Calculated properties

α-cristobalite SiO2(101) surface with 4.9 NH2 groups per nm², etch step (*O)2SiF2 + H2O(g) → (*O)SiF2(OH) + *OH (H2O breaking the Si-O back bond; once the site has reacted with 1 HF), simulation cell of 1.63 nm²
functional: HSE06-D3(BJ)//r2SCAN+rVV10
remark: not checked against measurements; the surface is metastable, as it has a lower form
adsorption energy ΔE_ads of the unreacted species (more negative = more strongly bound): -0.45 eV
E_rxn (product minus isolated reactants): 0.14 eV
reaction energy E_rxn of product formation at the best site located, referenced to infinitely separated reactants: -0.33 eV

clean Ge(001)-(2×1), reaction B(CH3)3(g) → B(CH3)2* + CH3* (dissociative adsorption; the two halves go to the two atoms of one dimer) at whichever two nearby dimer atoms give the lowest path (bare Ge and bare Ge), A = 2.56 nm² per surface cell
functional: rev-vdW-DF2//r2SCAN+rVV10
remark: not checked against measurements
E_ads of the unreacted molecule (negative = bound): -0.44 eV
energy change on going from the separated reactants to the product: -0.85 eV

fluorinated TiO2 anatase (101), 5.2 terminal and 5.2 bridging F atoms per nm², etch step *TiF + HCl(g) → *TiF-Cl + H (on 1 O), where Cl is shared with Ti (HCl splitting its H-Cl bond), at a site with one Ti that starts bonded to O at 1.86, O at 1.93, O at 1.93, O at 1.96, O at 2.00 and F at 1.98 Å, 1.16 nm² cell
functional: r2SCAN+rVV10
remark: not checked against measurements
adsorption energy ΔE_ads of the unreacted species (more negative = more strongly bound): -0.22 eV
E_rxn (product minus isolated reactants): 1.03 eV

H/InN(0001), with the reaction site excluded from the H coverage, reaction AlCl3(g) + NH2* → NH(AlCl2)* + HCl(g) (exchange with a surface group; the two bonds swap partners) at a surface In atom, θ(H) = 3/4, H adsorbed on a neighbouring In atom, in-plane cell area 1.30 nm²
functional: RPBE//r2SCAN+rVV10
remark: not checked against measurements; the surface rearranged as it relaxed
E_ads of the unreacted molecule (negative = bound): -1.55 eV

fluorinated β-Ga2O3(010) with 11.6×10¹⁴ F/cm², ligand transfer F* + Htfac → tfac* + HF (tfac = trifluoroacetylacetonate), which hands tfac to a top Ga atom (originally bonded to 3 F and 2 O), surface area of 1.37 nm² per cell
functional: r2SCAN+rVV10
remark: not checked against measurements; the surface is metastable, as it has a lower form
adsorption energy E_ads prior to reaction, with negative values for exothermic adsorption: -1.81 eV
ΔE_r from isolated reactants to desorbed products: -0.72 eV
reaction energy from the separated reactants to the separated products, in the surface's lowest form found: -0.88 eV

NiO (100) surface, no adsorbates, etch step CCl4(g) → CCl3 (on 2 Ni) + Cl (on 1 Ni), where the CCl3 is held only through its Cl, with no bond from its C to the surface (CCl4 breaking its C-Cl bond), surface area of 1.38 nm² per cell
functional: r2SCAN+rVV10
remark: not checked against measurements; no Hubbard U
adsorption energy E_ads prior to reaction, with negative values for exothermic adsorption: -0.85 eV
energy change from the separated reactants to the product: -0.36 eV
energy of reaction ΔE_r for the same dissociation to the most energetically favorable product found (referenced to separated reactants, bonding not necessarily as written): -1.09 eV

β-ZrF4(100), ligand transfer F* + Al(CH3)2(OCH3) → OCH3* + AlF(CH3)2, which hands OCH3 to a top Zr atom (originally bonded to 6 F), 1.54 nm² cell
functional: rev-vdW-DF2//r2SCAN+rVV10
remark: not checked against measurements
adsorption energy E_ads prior to reaction, with negative values for exothermic adsorption: -2.10 eV
ΔE_r from isolated reactants to desorbed products: -0.65 eV
reaction energy with products still adsorbed, relative to the separated reactants: -2.09 eV
reaction energy of the product desorption step: 1.44 eV

β-Si3N4(0001) surface with 6.0 OH/nm² and 6.0 NH/nm², reaction O-H* + AlMe3 → O-AlMe2* + CH4 (first ligand exchange), in-plane supercell area of 1.50 nm²
functional: HSE06-D3(BJ)//r2SCAN+rVV10
remark: not checked against measurements
binding energy of the reactant to the surface (negative if bound): -1.19 eV
ΔE from infinitely separated reactants to infinitely separated products: -2.00 eV
reaction energy from separated reactants to separated products at the most favorable site found: -2.19 eV
relative energy of the adsorbed product state before desorption (separated reactants = 0): -2.27 eV
energy cost of releasing the product molecule from the surface into the gas phase: 0.27 eV

uncovered Ag(111) surface, etch step CHF3(g) → CHF2 (on 1 Ag) + F (on 3 Ag) (CHF3 breaking its C-F bond), surface area of 1.15 nm² per cell
functional: RPBE//r2SCAN+rVV10
remark: not checked against measurements
adsorption energy E_ads prior to reaction, with negative values for exothermic adsorption: 0.16 eV
energy change from the separated reactants to the product: 1.66 eV

5-coordinate surface site on α-AlF3(01-12), ligand transfer F* + AlCl(CH3)2 → Cl* + AlF(CH3)2, which hands Cl to a top Al atom (originally bonded to 5 F), surface area of 1.92 nm² per cell
functional: RPBE//r2SCAN+rVV10
remark: not checked against measurements
adsorption energy E_ads prior to reaction, with negative values for exothermic adsorption: -1.03 eV

F-terminated Si(100)-(2×1), one F per dimer atom, etch step (*Si)SiF3 + Br(g) → *Si• + SiBrF3(g) (Br• breaking the last Si-Si back bond; once the site has reacted with 2 F2), surface area of 1.18 nm² per cell
functional: HSE06-D3(BJ)//r2SCAN+rVV10 with a CCSD(T) cluster correction
remark: not checked against measurements; without the halogen atom's spin-orbit coupling
adsorption energy E_ads prior to reaction, with negative values for exothermic adsorption: -0.16 eV
ΔE_r from isolated reactants to desorbed products: -1.70 eV

hydroxylated α-Al2O3(0001) with 15.3 bridging OH per nm², reaction O-H* + SnMe(NMe2)3 → O-SnMe(NMe2)2* + HNMe2 (first ligand exchange), in-plane supercell area of 1.37 nm²
functional: r2SCAN+rVV10
remark: not checked against measurements
binding energy of the reactant to the surface (negative if bound): -1.15 eV
reaction energy from separated reactants to separated products at the most favorable site found: -1.42 eV
relative energy of the adsorbed product state before desorption (separated reactants = 0): -0.47 eV

bare W(110), reaction TiCl4 → TiCl3* + Cl* (dissociative adsorption), 1.13 nm² cell
functional: rev-vdW-DF2//r2SCAN+rVV10
remark: not checked against measurements; a more strongly bound state lies off this path
E_ads of the unreacted molecule (negative = bound): -3.18 eV

bare Re(0001) facet, reaction WCl5 → WCl4* + Cl* (dissociative adsorption), A = 1.05 nm² per surface cell
functional: r2SCAN+rVV10
remark: not checked against measurements
E_ads of the unreacted molecule (negative = bound): -5.03 eV
energy change on going from the separated reactants to the product: -5.13 eV
E_rxn at the most stable site found (product vs. separated reactants): -5.85 eV

(2×2) reconstruction of clean GaAs(111)A, reaction Zn(CH3)2(g) → ZnCH3* + CH3* (dissociative adsorption; ZnCH3 goes to the As atom and CH3 to the Ga atom) at two bonded surface atoms (bare Ga and bare As), A = 1.66 nm² per surface cell
functional: RPBE//r2SCAN+rVV10
remark: not checked against measurements
E_ads of the unreacted molecule (negative = bound): 0.26 eV
energy change on going from the separated reactants to the product: -0.55 eV

4H-SiC(0001), with one H on each top Si atom, etch step (*C)3Si• + HCl(g) → (*C)3SiCl + H(g) (the dangling bond taking Cl from HCl), 0.98 nm² cell
functional: HSE06-D3(BJ)//r2SCAN+rVV10 with a CCSD(T) cluster correction
remark: not checked against measurements; on the hexagonally stacked one of this polytype's two terraces
adsorption energy ΔE_ads of the unreacted species (more negative = more strongly bound): -0.13 eV
relative energy of the separated products (separated reactants = 0): -0.42 eV
relative energy of the adsorbed product state (separated reactants = 0): -0.43 eV
energy required to desorb the volatile reaction product: 0.00 eV

Si0.5Ge0.5(100)-(2×1), with one F on each dimer atom, etch step F2(g) → 2 F (together on a further Si), with the surface's Ge-Si and Si-F parted, and Ge-F formed (the first reaction of F2 near the Ge-Si back bond of (*Si)GeF3; once the site has reacted with 2 F2), near the site: one Si atom starts bonded to Si at 2.35, Si at 2.37, Si at 2.37, Ge at 2.38 Å, 1.22 nm² cell
functional: r2SCAN+rVV10
remark: not checked against measurements; one random arrangement of the alloy
adsorption energy E_ads prior to reaction, with negative values for exothermic adsorption: -0.18 eV
energy change from the separated reactants to the product: -6.96 eV

adsorbate-free AlAs(001)-c(4×4)β, reaction GaCl3(g) → GaCl2* + Cl* (dissociative adsorption) at the two atoms of one dimer (bare As and bare As), dimer in the middle of its block, 1.28 nm² surface cell
functional: RPBE//r2SCAN+rVV10
remark: not checked against measurements
binding energy of the reactant to the surface (negative if bound): -0.06 eV
relative energy of the product (non-interacting reactants taken as zero): 0.39 eV

hydroxylated rutile-phase SnO2(110) bearing 4.7 terminal and 4.7 bridging OH groups per nm², reaction OH* + EtOH → OEt* + H2O (surface group's replacement), A = 1.29 nm² per surface cell
functional: ωB97M-V//r2SCAN+rVV10
remark: not checked against measurements; sensitive to the slab's thickness
E_ads of the unreacted molecule (negative = bound): -0.68 eV
reaction energy after desorption of the gaseous product, relative to the separated reactants: 0.03 eV
reaction energy at the most stable site found, from separated reactants to separated products: -0.08 eV
energy change from separated reactants to products still adsorbed on the surface: -0.52 eV
E_des (product): 0.55 eV

bare zinc-blende ZnS(110), etch step SF4(g) → F (on 1 Zn) + SF3 (on 1 S and 1 Zn) (SF4 breaking its S-F bond), 1.22 nm² cell
functional: r2SCAN+rVV10
remark: not checked against measurements
adsorption energy E_ads prior to reaction, with negative values for exothermic adsorption: -0.70 eV
energy change from the separated reactants to the product: -0.13 eV

clean AlN(11-20), reaction C3H8(g) → CH(CH3)2* + H* (dissociative adsorption; CH(CH3)2 goes to the Al atom and H to the N atom) at two bonded surface atoms (bare Al and bare N), 1.07 nm² cell
functional: HSE06-D3(BJ)//r2SCAN+rVV10
remark: not checked against measurements
binding energy of the reactant to the surface (negative if bound): -0.65 eV
relative energy of the product (non-interacting reactants taken as zero): -0.73 eV

GaN(10-10) surface with one NH2 bonded to each topmost Ga atom and one H to each topmost N atom, reaction N-H* + TiCl4 → N-TiCl3* + HCl (first ligand exchange), in-plane supercell area of 0.99 nm²
functional: r2SCAN+rVV10
remark: not checked against measurements
binding energy of the reactant to the surface (negative if bound): -1.91 eV
ΔE from infinitely separated reactants to infinitely separated products: -0.68 eV
relative energy of the adsorbed product state before desorption (separated reactants = 0): -1.23 eV
energy cost of releasing the product molecule from the surface into the gas phase: 0.54 eV

fluorinated bixbyite In2O3(111), with 10.1 F per nm², etch step *InF3 + HF(g) → *InF3-F + H (on 1 O) (HF splitting its H-F bond), at a site with one In that starts bonded to O at 2.09, O at 2.17, O at 2.29, F at 2.11, F at 2.16 and F at 2.24 Å, 1.78 nm² cell
functional: r2SCAN+rVV10
remark: not checked against measurements; the surface has many forms, and lower ones may exist
adsorption energy ΔE_ads of the unreacted species (more negative = more strongly bound): -0.99 eV

a-Si2N2O (1.7 NH2 nm⁻², 3.4 OH nm⁻², 3.4 NH nm⁻²), etch step (*N)(*O)2SiF + H2O(g) → (*N)(*O)SiF(OH) + *OH (H2O breaking the Si-O back bond), at the Si initially bonded to F (1.59 Å), O (1.62 Å), O (1.62 Å) and N (1.70 Å), breaking its 1.62 Å bond, 1.18 nm² cell
functional: RPBE//r2SCAN+rVV10
remark: not checked against measurements; one patch of a glass that a learned potential made; one site of one small amorphous model; the surface is metastable, as it has a lower form
adsorption energy ΔE_ads of the unreacted species (more negative = more strongly bound): -0.44 eV